{"compound": "triclinic Y₂Mn₃N₄", "space_group": "#2", "method": "r2SCAN", "crystallographic density D_x [g/cm^3]": 5.66, "decomposition energy (negative if stable) [meV per atom]": 73, "cohesion energy [eV per atom]": 5.24}
{"compound": "UVO5", "space_group": "Pma2", "method": "r²SCAN+rVV10", "crystallographic density D_x [g/cm^3]": 6.70, "decomposition energy (negative if stable) [meV per atom]": -22, "cohesion energy [eV per atom]": 6.64, "observed": "UVO5 (Pbcm): density = 6.71 g/cm³ (single crystal, X-ray diffraction)"}
{"compound": "LaCu3Fe4O12", "space_group": "Im-3", "method": "PBE+U", "crystallographic density D_x [g/cm^3]": 5.85}
{"compound": "orthorhombic Y₂CrO₄", "space_group": "#71", "method": "r²SCAN+U", "crystallographic density D_x [g/cm^3]": 4.85, "decomposition energy (negative if stable) [meV per atom]": 139}